compound, space group, case, theory, average electron effective mass [m₀]
ordered W₀.₅Mo₀.₅Te₂, "P-3m1, no. 164", "biaxial ε∥ = +0.8%, (0001) plane", DFT (PBEsol), 0.51